Calculations on LiAgO [F-43m] with DFT (PBEsol) (remark: without LO-TO splitting) yield an ω_max(Γ) of 261 cm^-1.